DFT results

HISS run on Si₂Ge-back-bonded Ge dangling bond near the interface of SiO2 with strain-free Si0.5Ge0.5(001), 0.5 Å into the Si0.5Ge0.5 from interface 2, total charge 0, reaction: Ge-H + H′2 → Ge-H′ + HH′ (remark: one path at one site in one model; the same calculation in HSE06 missed its lab check) finished: barrier for the forward reaction = 2.51 eV, reverse reaction barrier = 2.52 eV, reaction energy (negative = exothermic) = 0.00 eV